## In-Zn-O in the amorphous phase (In:Zn at. ratio 1:5), Zn atom (neighbours O at 1.90, 1.99, 2.03 and 2.06 Å; nearest metal Zn at 2.68 Å; 2.35 Å from the defect) at interstitial H (charge +1; as a hydroxyl; nearest metals Zn at 2.3 Å, Zn at 2.4 Å, In at 2.5 Å, In at 2.7 Å and Zn at 2.9 Å)
LAK on r2SCAN geometries results
remark: such values missed their lab check; a learned potential made the glass
⁶⁷Zn quadrupolar coupling constant C_Q: -25.8 MHz
EFG tensor asymmetry: 0.49

## In-Zn-O in the amorphous phase (In:Zn at. ratio 1:2), Zn atom (bonded to 4 O; 3.29 Å from the defect) at interstitial H (charge +1; as a hydroxyl; nearest metals Zn at 2.3 Å, Zn at 2.5 Å, In at 2.7 Å, In at 2.7 Å and In at 2.7 Å)
LAK on r2SCAN geometries results
remark: such values missed their lab check; a learned potential made the glass; the sign means little, as η is near 1
⁶⁷Zn quadrupolar coupling constant C_Q: -18.2 MHz

## Ga-Zn-O in the amorphous phase (Ga:Zn at. ratio 1:2), Zn atom (bonded to 3 O at 1.84 to 1.99 Å), no defects, quench #6
HSE06 on r2SCAN geometries results
remark: such values missed their lab check; a learned potential made the glass
⁶⁷Zn quadrupolar coupling constant C_Q: 45.9 MHz

## Ga-Zn-O in the amorphous phase (Ga:Zn at. ratio 1:5), Zn atom (bonded to 4 O; 3.53 Å from the defect) at an O vacancy (charge 0; the missing O was bonded to 1 Ga and 3 Zn; nearest metals Ga at 1.6 Å, Zn at 1.7 Å, Zn at 2.6 Å, Zn at 2.8 Å and Ga at 3.2 Å)
HSE06 on r2SCAN geometries results
remark: such values missed their lab check; a learned potential made the glass
⁶⁷Zn quadrupolar coupling constant C_Q: 24.0 MHz

## In-Zn-O in the amorphous phase (In:Zn at. ratio 2:1), Zn atom (bonded to 4 O at 1.95 to 2.14 Å), no defects, quench #7
r2SCAN results
remark: such values missed their lab check; a learned potential made the glass
⁶⁷Zn quadrupolar coupling constant C_Q: 32.9 MHz
EFG tensor asymmetry: 0.57

## amorphous mixed oxide of indium, gallium and zinc in the atomic proportions 1:3:6, Zn atom (bonded to 4 O at 1.95 to 2.02 Å), no defects, quench #5
HSE06 on r2SCAN geometries results
remark: such values missed their lab check; a learned potential made the glass
⁶⁷Zn quadrupolar coupling constant C_Q: 19.9 MHz

## In-Zn-O in the amorphous phase (In:Zn at. ratio 1:3), Zn atom (bonded to 4 O at 1.88 to 1.96 Å), no defects, quench #6
HSE06 on r2SCAN geometries results
remark: such values missed their lab check; a learned potential made the glass; the sign means little, as η is near 1
⁶⁷Zn quadrupolar coupling constant C_Q: -15.3 MHz

## amorphous mixed oxide of indium, gallium and zinc in the atomic proportions 2:1:3, Zn atom (bonded to 4 O; to 5 O without the defect; 3.76 Å from the defect) at interstitial H (charge -1; as H on metal; nearest metals Zn at 1.6 Å, Zn at 1.7 Å, Zn at 2.8 Å, Zn at 2.8 Å and Ga at 3.0 Å)
r2SCAN results
remark: such values missed their lab check; a learned potential made the glass; usually not the lowest form at this charge
⁶⁷Zn quadrupolar coupling constant C_Q: -32.9 MHz
EFG tensor asymmetry: 0.71